[DFT-r2SCAN] Ta3Rh5 (Cmmm), +1.6% biaxial strain in the (001) plane: density of states within about 0.2 eV of the Fermi level = 0.708 states/eV per atom, energy relative to the unstrained cell = 6.418 meV/atom, mean in-plane stress, positive in tension = 4.162 GPa
[mBEEF] hexagonal Al4MgSr (P6/mmm, #191), +2% axial strain in the [11-20] direction: density of states within about 0.2 eV of the Fermi level = 0.414 states/eV per atom
[DFT-PBEsol] tetragonal Hf2CB (I4_1/amd, #141), with the lattice vectors of Hf2CN: density of states within about 0.2 eV of the Fermi level = 0.295 states/eV per atom
[MS0] NbVFe (Imma): density of states within about 0.2 eV of the Fermi level = 0.928 states/eV per atom
[DFT-r2SCAN] Al2In2PAs3 (C2/m), +1.2% biaxial strain in the (001) plane: density of states within about 0.2 eV of the Fermi level = 0.395 states/eV per atom, energy relative to the unstrained cell = 2.567 meV/atom, mean in-plane stress, positive in tension = 1.712 GPa
[DFT-PBEsol] TaWMo2 (C2/m): density of states within about 0.2 eV of the Fermi level = 0.409 states/eV per atom, mean Fermi velocity = 7.622 10⁵ m/s, shear modulus (Hill average) = 121.0 GPa, Young's modulus (Hill average) = 316.4 GPa, Drude plasma energy (mean over directions) = 7.082 eV, resistivity times mean free path, ρλ (mean over directions) = 9.121 10⁻¹⁶ Ω m²
[DFT (LDA)] tetragonal CuNiIr (I4mm, #107), external pressure of 10 GPa: density of states within about 0.2 eV of the Fermi level = 1.182 states/eV per atom, mean Fermi velocity = 2.879 10⁵ m/s
[DFT-r2SCAN] MgPd3Cu2 (P-3m1): density of states within about 0.2 eV of the Fermi level = 0.208 states/eV per atom
[DFT-PBEsol] Fe4Ga3Ge (P4/mmm): density of states within about 0.2 eV of the Fermi level = 0.988 states/eV per atom, spin polarisation near the Fermi level = -53.57 %, shear modulus (Hill average) = 94.04 GPa, Young's modulus (Hill average) = 243.9 GPa, elastic constant C11 = 292.0 GPa, elastic constant C12 = 156.9 GPa
[r²SCAN+rVV10] trigonal Zr3SSeTe4 (P3m1, #156), biaxial ε_∥ = +1%, (0001) plane: density of states within about 0.2 eV of the Fermi level = 0.134 states/eV per atom, energy relative to the unstrained cell = 1.468 meV/atom, mean in-plane stress, positive in tension = 0.941 GPa
[SCAN+rVV10] hexagonal PdTiSi (P-62m, #189): density of states within about 0.2 eV of the Fermi level = 0.507 states/eV per atom
[optB88-vdW] LaZnGa (Ima2): density of states within about 0.2 eV of the Fermi level = 0.477 states/eV per atom
[DFT-HSE06] WNbCSi (Pmm2): density of states within about 0.2 eV of the Fermi level = 0.306 states/eV per atom, mean Fermi velocity = 5.312 10⁵ m/s
[LAK] hexagonal Al3Ir2Sc (P6/mmm, #191), with the lattice vectors of YIr2Al3: density of states within about 0.2 eV of the Fermi level = 0.550 states/eV per atom
[DFT-r2SCAN] orthorhombic AgAu5 (Cmmm, #65), -0.5% axial strain in the [010] direction: density of states within about 0.2 eV of the Fermi level = 0.273 states/eV per atom, energy relative to the unstrained cell = 0.092 meV/atom, uniaxial stress, positive in tension = -0.227 GPa
[OFR2] BaMgCuAs2 (I-4m2): density of states within about 0.2 eV of the Fermi level = 0.482 states/eV per atom
[DFT-PBEsol] hexagonal Ti2Ge (P-62m, #189): density of states within about 0.2 eV of the Fermi level = 0.598 states/eV per atom
[DFT-PBEsol] orthorhombic SnBa2Ge (Amm2, #38), biaxial ε_∥ = +1.5%, (001) plane: density of states within about 0.2 eV of the Fermi level = 0.369 states/eV per atom, mean Fermi velocity = 2.910 10⁵ m/s, energy relative to the unstrained cell = 2.772 meV/atom, mean in-plane stress, positive in tension = 0.889 GPa
[AM05] tetragonal In2Ru3W (P4/mmm, #123): density of states within about 0.2 eV of the Fermi level = 0.641 states/eV per atom
[vdW-DF2] ZnZr2N (R3m): density of states within about 0.2 eV of the Fermi level = 0.626 states/eV per atom, mean Fermi velocity = 3.038 10⁵ m/s
[AM05] Zr2AuP (Amm2): density of states within about 0.2 eV of the Fermi level = 0.686 states/eV per atom, mean Fermi velocity = 3.411 10⁵ m/s
[DFT-r2SCAN] tetragonal PdMoNb (P4/nmm, #129), biaxial ε_∥ = +1%, (001) plane: density of states within about 0.2 eV of the Fermi level = 0.644 states/eV per atom, energy relative to the unstrained cell = 3.397 meV/atom, mean in-plane stress, positive in tension = 3.320 GPa
[DFT-PBEsol] Sc3Pd2Zn3 (P-62m): density of states within about 0.2 eV of the Fermi level = 0.638 states/eV per atom, shear modulus (Hill average) = 34.16 GPa, Young's modulus (Hill average) = 91.53 GPa, elastic constant C11 = 141.0 GPa, elastic constant C12 = 77.03 GPa, elastic constant C13 = 74.85 GPa
[DFT-PBEsol] orthorhombic In2B3P5 (Imm2, #44), with the lattice vectors of Ga2B3P5: density of states within about 0.2 eV of the Fermi level = 0.068 states/eV per atom